Calculated properties

GdMnO3 in Pnma by Boltzmann equation in r2SCAN+U → off-diagonal share of the phonon thermal conductivity at room temperature in an r2SCAN+U BTE calculation 7.25 %, mean phonon Γ/ω (r2SCAN+U, 300 K) 1.9 %
monoclinic MoGd2O6 by Boltzmann equation in r2SCAN+U → off-diagonal share of the phonon thermal conductivity at room temperature in an r2SCAN+U BTE calculation 19.55 %, mean phonon Γ/ω at room temperature (r2SCAN+U BTE) 2.44 %
kagome-staircase manganese(II) orthovanadate by Boltzmann equation in r2SCAN+U → off-diagonal share of the phonon thermal conductivity at room temperature in an r2SCAN+U BTE calculation 11.62 %, mean phonon Γ/ω at room temperature (r2SCAN+U BTE) 2.81 %
Sc2MoO6 in P42/mnm by Boltzmann equation in r2SCAN+U → off-diagonal share of the phonon thermal conductivity at room temperature in an r2SCAN+U BTE calculation 11.00 %, lattice thermal conductivity anisotropy κ_max/κ_min at room temperature (r2SCAN+U, BTE) 1.02, lattice thermal conductivity along the least conductive direction at room temperature (BTE, r2SCAN+U) 7.35 W/m·K, mean phonon Γ/ω at room temperature (r2SCAN+U BTE) 3.60 %, r2SCAN+U BTE lattice thermal conductivity κ_lat at room temperature, averaged over x, y and z 7.40 W/m·K
Ca6MnAlB6O18 in P-1, No. 2 by Boltzmann equation in r2SCAN+U → off-diagonal share of the phonon thermal conductivity at room temperature in an r2SCAN+U BTE calculation 41.54 %, mean phonon Γ/ω at room temperature (r2SCAN+U BTE) 4.06 %
Mn3Fe4V6O24 in P-1 by Boltzmann equation in r2SCAN+U → off-diagonal share of the phonon thermal conductivity at room temperature in an r2SCAN+U BTE calculation 37.51 %, mean phonon Γ/ω at room temperature (r2SCAN+U BTE) 4.45 %
monoclinic ferric sulphate by Boltzmann equation in r2SCAN+U → off-diagonal share of the phonon thermal conductivity at room temperature in an r2SCAN+U BTE calculation 41.45 %, mean phonon Γ/ω (r2SCAN+U, 300 K) 3.7 %
ZnFe2O4 (ZFO) in Imma, No. 74 by Boltzmann equation in r2SCAN+U → off-diagonal share of the phonon thermal conductivity at room temperature in an r2SCAN+U BTE calculation 4.32 %, mean phonon Γ/ω at room temperature (r2SCAN+U BTE) 2.31 %
ilmenite-type magnesium metatitanate by Boltzmann equation in r2SCAN+U → off-diagonal share of the phonon thermal conductivity at room temperature in an r2SCAN+U BTE calculation 4.45 %, lattice thermal conductivity anisotropy κ_max/κ_min at room temperature (r2SCAN+U, BTE) 1.08, lattice thermal conductivity along the least conductive direction at room temperature (BTE, r2SCAN+U) 11.65 W/m·K, mean phonon Γ/ω at room temperature (r2SCAN+U BTE) 1.70 %, average κ_lat (r2SCAN+U, 300 K) 12.2 W/m·K; vs observed: thermal conductivity 7.53 W/(m K) (commercial dielectric ceramic grade)
Co2As2O5 in P-1, No. 2 by Boltzmann equation in r2SCAN+U → off-diagonal share of the phonon thermal conductivity at room temperature in an r2SCAN+U BTE calculation 18.31 %, mean phonon Γ/ω at room temperature (r2SCAN+U BTE) 3.14 %
NiTeO4 in P21/c by Boltzmann equation in r2SCAN+U → off-diagonal share of the phonon thermal conductivity at room temperature in an r2SCAN+U BTE calculation 1.00 %, mean phonon Γ/ω (r2SCAN+U, 300 K) 0.9 %
Gd2Mo3O12 in C2/c by Boltzmann equation in r2SCAN+U → off-diagonal share of the phonon thermal conductivity at room temperature in an r2SCAN+U BTE calculation 40.00 %, mean phonon Γ/ω at room temperature (r2SCAN+U BTE) 4.50 %
Sn3Mn2O8 in C2/m, No. 12 by Boltzmann equation in r2SCAN+U → off-diagonal share of the phonon thermal conductivity at room temperature in an r2SCAN+U BTE calculation 3.05 %, mean phonon Γ/ω at room temperature (r2SCAN+U BTE) 1.71 %
Ag2Ra4O7 in P21/c, No. 14 by Boltzmann equation in r2SCAN+U → off-diagonal share of the phonon thermal conductivity at room temperature in an r2SCAN+U BTE calculation 13.12 %, lattice thermal conductivity anisotropy κ_max/κ_min at room temperature (r2SCAN+U, BTE) 1.13, lattice thermal conductivity along the least conductive direction at room temperature (BTE, r2SCAN+U) 1.81 W/m·K, mean phonon Γ/ω (r2SCAN+U, 300 K) 5.3 %, average κ_lat (r2SCAN+U, 300 K) 1.89 W/m·K
ZnV3O8 in Iba2 by Boltzmann equation in r2SCAN+U → off-diagonal share of the phonon thermal conductivity at room temperature in an r2SCAN+U BTE calculation 32.87 %, mean phonon Γ/ω (r2SCAN+U, 300 K) 2.8 %
ilmenite-type MnSnO3 in R-3 by Boltzmann equation in r2SCAN+U → off-diagonal share of the phonon thermal conductivity at room temperature in an r2SCAN+U BTE calculation 4.00 %, mean phonon Γ/ω at room temperature (r2SCAN+U BTE) 1.90 %
trirutile WCr2O6 by Boltzmann equation in r2SCAN+U → off-diagonal share of the phonon thermal conductivity at room temperature in an r2SCAN+U BTE calculation 1.36 %, mean phonon Γ/ω (r2SCAN+U, 300 K) 0.8 %
NiMgGe2O6 in C2/c, No. 15 by Boltzmann equation in r2SCAN+U → off-diagonal share of the phonon thermal conductivity at room temperature in an r2SCAN+U BTE calculation 3.06 %, mean phonon Γ/ω at room temperature (r2SCAN+U BTE) 1.18 %
Zn2Ge3O8 in P63mc by Boltzmann equation in r2SCAN+U → off-diagonal share of the phonon thermal conductivity at room temperature in an r2SCAN+U BTE calculation 3.97 %, lattice thermal conductivity anisotropy κ_max/κ_min at room temperature (r2SCAN+U, BTE) 1.55, lattice thermal conductivity along the least conductive direction at room temperature (BTE, r2SCAN+U) 7.99 W/m·K, mean phonon Γ/ω at room temperature (r2SCAN+U BTE) 1.49 %, average κ_lat (r2SCAN+U, 300 K) 10.9 W/m·K
Bi2NiTcO6 in C2/c by Boltzmann equation in r2SCAN+U → off-diagonal share of the phonon thermal conductivity at room temperature in an r2SCAN+U BTE calculation 20.71 %, mean phonon Γ/ω at room temperature (r2SCAN+U BTE) 3.98 %
2H-silver iron oxide in P63/mmc, No. 194 by Boltzmann equation in r2SCAN+U → off-diagonal share of the phonon thermal conductivity at room temperature in an r2SCAN+U BTE calculation 0.88 %, mean phonon Γ/ω (r2SCAN+U, 300 K) 1.7 %
MnSb2O4 in P42/mbc by Boltzmann equation in r2SCAN+U → off-diagonal share of the phonon thermal conductivity at room temperature in an r2SCAN+U BTE calculation 13.33 %, mean phonon Γ/ω at room temperature (r2SCAN+U BTE) 2.59 %
Ca3Cu2As4O16 in P1, No. 1 by Boltzmann equation in r2SCAN+U → off-diagonal share of the phonon thermal conductivity at room temperature in an r2SCAN+U BTE calculation 17.84 %, lattice thermal conductivity anisotropy κ_max/κ_min at room temperature (r2SCAN+U, BTE) 1.63, lattice thermal conductivity along the least conductive direction at room temperature (BTE, r2SCAN+U) 1.50 W/m·K, mean phonon Γ/ω at room temperature (r2SCAN+U BTE) 2.49 %, r2SCAN+U BTE lattice thermal conductivity κ_lat at room temperature, averaged over x, y and z 1.90 W/m·K
double perovskite MoNiBa2O6 in Fm-3m, No. 225 by Boltzmann equation in r2SCAN+U → off-diagonal share of the phonon thermal conductivity at room temperature in an r2SCAN+U BTE calculation 5.00 %, mean phonon Γ/ω at room temperature (r2SCAN+U BTE) 1.50 %
MgCrTiP3O12 in R3c, No. 161 by Boltzmann equation in r2SCAN+U → off-diagonal share of the phonon thermal conductivity at room temperature in an r2SCAN+U BTE calculation 18.73 %, mean phonon Γ/ω (r2SCAN+U, 300 K) 2.3 %
ilmenite-type nickel titanium oxide by Boltzmann equation in r2SCAN+U → off-diagonal share of the phonon thermal conductivity at room temperature in an r2SCAN+U BTE calculation 4.00 %, mean phonon Γ/ω (r2SCAN+U, 300 K) 2.0 %
Li5Ni2P3O12 in P-1, No. 2 by Boltzmann equation in r2SCAN+U → off-diagonal share of the phonon thermal conductivity at room temperature in an r2SCAN+U BTE calculation 42.71 %, mean phonon Γ/ω at room temperature (r2SCAN+U BTE) 5.33 %
monoclinic copper(II) oxide in C2/c, No. 15 by Boltzmann equation in r2SCAN+U → off-diagonal share of the phonon thermal conductivity at room temperature in an r2SCAN+U BTE calculation 0.39 %, mean phonon Γ/ω (r2SCAN+U, 300 K) 0.9 %
VHoO3 in Pnma, No. 62 by Boltzmann equation in r2SCAN+U → off-diagonal share of the phonon thermal conductivity at room temperature in an r2SCAN+U BTE calculation 6.61 %, mean phonon Γ/ω (r2SCAN+U, 300 K) 1.9 %
V2Ga4O9 in C2/c, No. 15 by Boltzmann equation in r2SCAN+U → off-diagonal share of the phonon thermal conductivity at room temperature in an r2SCAN+U BTE calculation 10.09 %, mean phonon Γ/ω at room temperature (r2SCAN+U BTE) 2.15 %
Ti3Mg2O8 in P63mc, No. 186 by Boltzmann equation in r2SCAN+U → off-diagonal share of the phonon thermal conductivity at room temperature in an r2SCAN+U BTE calculation 18.86 %, mean phonon Γ/ω at room temperature (r2SCAN+U BTE) 5.13 %, average κ_lat (r2SCAN+U, 300 K) 5.00 W/m·K
CrMoO4 in C2/m by Boltzmann equation in r2SCAN+U → off-diagonal share of the phonon thermal conductivity at room temperature in an r2SCAN+U BTE calculation 1.65 %, mean phonon Γ/ω at room temperature (r2SCAN+U BTE) 1.00 %